Computed values

TiMnPdCd in Pmmm, biaxial ε_∥ = +0.75%, (010) plane by PBEsol (remark: doubtful) => mean density of states in a window of roughly ±0.2 eV centred on E_F 0.833 states/eV per atom, ⟨v_F⟩ 2.674 10⁵ m/s, spin polarization near the Fermi level -50.36 %, maximum atom-resolved spin moment 2.487 Bohr magnetons, energy relative to the unstrained structure 0.657 meV per atom, average of the two in-plane principal stresses (tension taken as positive) 1.046 GPa
Sn2ZrSe5Te in P3m1, at the lattice parameters of Sn2TiSe5Te by r2SCAN => mean density of states in a window of roughly ±0.2 eV centred on E_F 0.147 states/eV per atom
ZrTaPd8 in Cmmm by WC => mean density of states in a window of roughly ±0.2 eV centred on E_F 1.020 states/eV per atom
Nb5Ag3 in Cmm2, at the lattice parameters of W5Ag3 by r²SCAN+SOC => mean density of states in a window of roughly ±0.2 eV centred on E_F 0.739 states/eV per atom
Nb2VW in P4/mmm by AM05 => mean density of states in a window of roughly ±0.2 eV centred on E_F 1.205 states/eV per atom, ⟨v_F⟩ 4.777 10⁵ m/s
Sc2FeVO6 in R3, biaxial ε_∥ = -1.6%, (0001) plane by r2SCAN => mean density of states in a window of roughly ±0.2 eV centred on E_F 0.561 states/eV per atom, spin polarization near the Fermi level -4.66 %, maximum atom-resolved spin moment 3.932 Bohr magnetons, energy relative to the unstrained structure 6.938 meV per atom, average of the two in-plane principal stresses (tension taken as positive) -6.199 GPa
LaLuN2 in P4/mmm by r²SCAN-L => mean density of states in a window of roughly ±0.2 eV centred on E_F 0.049 states/eV per atom
Nb5Te2 in I4/mmm by r²SCAN+rVV10 => mean density of states in a window of roughly ±0.2 eV centred on E_F 0.798 states/eV per atom
NbF4 (niobium tetrafluoride) in I4/mmm, biaxial ε_∥ = +2%, (001) plane by rVV10 => mean density of states in a window of roughly ±0.2 eV centred on E_F 0.571 states/eV per atom, energy relative to the unstrained structure 8.818 meV per atom, average of the two in-plane principal stresses (tension taken as positive) 5.181 GPa
Ta3MoN2 in P3m1 by HSE06 => mean density of states in a window of roughly ±0.2 eV centred on E_F 0.415 states/eV per atom
TlPdF3 in Pm-3m by BLYP => mean density of states in a window of roughly ±0.2 eV centred on E_F 0.325 states/eV per atom, VRH shear modulus G 18.36 GPa, isotropic Young's modulus in the Voigt–Reuss–Hill (VRH) scheme 50.27 GPa, C11 98.48 GPa, C12 46.72 GPa, C44 14.55 GPa
CrMnPd6 in P4/mmm by PBEsol+SOC => mean density of states in a window of roughly ±0.2 eV centred on E_F 1.290 states/eV per atom, maximum atom-resolved spin moment 3.795 Bohr magnetons, max. abs. orbital moment on a single atom 0.057 Bohr magnetons
Pd2AuAl in P4/mmm by HSE12s => mean density of states in a window of roughly ±0.2 eV centred on E_F 0.244 states/eV per atom, ⟨v_F⟩ 10.48 10⁵ m/s
ScPtCuSn in F-43m by TASK => mean density of states in a window of roughly ±0.2 eV centred on E_F 0.293 states/eV per atom, ⟨v_F⟩ 5.769 10⁵ m/s
YPt2Ge2 in P4/nmm by rev-vdW-DF2 (remark: doubtful: it relaxed to a cell whose proportions differ from the given one's by over 8%) => mean density of states in a window of roughly ±0.2 eV centred on E_F 0.566 states/eV per atom
LaPd3Ni2 in P6/mmm by LDA => mean density of states in a window of roughly ±0.2 eV centred on E_F 1.010 states/eV per atom